## HfZrS4, sheet, +1.2% uniaxial strain along a shortest lattice vector
PBE results
in-plane strain perpendicular to the loading direction: -0.228 %

## SnZrS₂Se₂, sheet, uniaxially strained by +1% along a shortest lattice vector
PBEsol results
in-plane strain perpendicular to the loading direction: -0.266 %

## SnGeSeTe, sheet, uniaxially strained by +1.6% along a shortest lattice vector
rev-vdW-DF2 results
in-plane strain perpendicular to the loading direction: -1.355 %

## Ge₂SSe, sheet, uniaxially strained by +1% along a shortest lattice vector
PBEsol results
in-plane strain perpendicular to the loading direction: -0.785 %

## CdPb5O6, sheet, -0.5% uniaxial strain in its plane, at right angles to a shortest lattice vector
PBEsol results
in-plane strain perpendicular to the loading direction: 0.366 %

## Sn₄ZrHfS₁₂, sheet, uniaxially strained by +2% along a shortest lattice vector
PBE results
in-plane strain perpendicular to the loading direction: -0.529 %

## SnTiHf₂S₈, sheet, uniaxially strained in-plane by +1.5%, normal to a shortest lattice vector
PBEsol results
in-plane strain perpendicular to the loading direction: -0.259 %

## SnGeSb₄Te₈, sheet, uniaxially strained in-plane by -0.8%, normal to a shortest lattice vector
PBE results
in-plane strain perpendicular to the loading direction: 0.206 %